{"formula": "NiBi2", "sg": "C2/m", "xc": "SevenNet-0 (machine-learned potential)", "remark": "without LO-TO splitting", "highest-frequency Γ mode without LO–TO splitting [1/cm]": 178}
{"formula": "marcasite-type NiSb2(010) surface", "case": "12.5-Å-thick slab", "xc": "r²SCAN+rVV10", "γ_surf [J/m²]": 1.07}
{"formula": "CaF2(111) surface", "sg": "Fm-3m", "case": "9.4-Å-thick slab", "xc": "PBE", "electron affinity χ [eV]": 1.45}
{"formula": "rutile-type SiO2", "case": "Bi at the Si position (Bi_Si), 1-in-8 replacement", "xc": "TPSS", "remark": "doubtful: it includes the strain energy of another functional's geometry", "substitution energy [eV]": 9.81}